DFT results

formula	case	functional	remark	⁷¹Ga QCC (C_Q) [MHz]
amorphous InGaZnO4 of low density (4.75 g/cm³)	Ga atom (bonded to 4 O at 1.83 to 1.91 Å), defect-free, quenched sample 4	HSE06 on r2SCAN geometries	such values missed their lab check; a learned potential made the glass; the sign means little, as η is near 1	-16.4